Calculated properties

wurtzite CoO(0001) with 5.7 bridging OH per nm² (a model of cobalt's native oxide) versus amorphous HfO2 with 6.7 OH per nm², initial uptake of MoO2Cl2 with no inhibitor, precursor pressure of 10 Pa | transition-state theory on rev-vdW-DF2//r²SCAN+rVV10 (no better than guessing on published processes) (remark: this method missed its lab check on sticking probabilities; first steps on ideal surfaces, not a film's selectivity; one patch of a glass that a learned potential made; this approach missed its lab check on selectivity; this method nearly closes the oxide's gap; uptake on oxidised Co may be too high) | decimal log of the ratio of uptake rates on oxidized Co and on HfO2 at 250 °C 0.0 | decimal log of the ratio of uptake rates on oxidized Co and on HfO2 at 400 °C 0.1 | decimal log of the ratio of uptake rates on oxidized Co and on HfO2 at 550 °C 0.4